Simulation summary

bare, unpassivated (001) surface of the C54 polymorph of TiSi₂, surface Ti atom (bonded to 8 Si, and to O of the adsorbate; level with the adsorbate-free surface's top heavy atom; one of 2 alike) beside intact adsorbed acetic acid, surface concentration Γ = 0.64 nm⁻²
functional: RPBE ΔSCF on r2SCAN+rVV10 geometries
remark: its lab check passed, but had no case like this; the thin slab distorts; the surface is metastable, as it has a lower form
XPS chemical shift of Ti 2p3/2 from the substrate component: 0.51 eV

clean NiSi(010) surface (indexed in Pnma with b as the shortest axis), C atom (in C4F5; bonded to 2 F and C, and to Si of the surface) of reacted hexafluorobutadiene (split into C4F5 (on Ni and Si) and F (on Si)), surface concentration Γ = 0.89 nm⁻²
functional: r2SCAN+rVV10
remark: the thin slab distorts; the surface is metastable, as it has a lower form; other products may be lower
C-F bond length (min): 1.36 Å
longest C–F bond: 1.42 Å
bond distance R(C–C): 1.54 Å
r(C_ads–Si_surf): 1.97 Å
z − z(top heavy atom of the adsorbate-free surface): 1.7 Å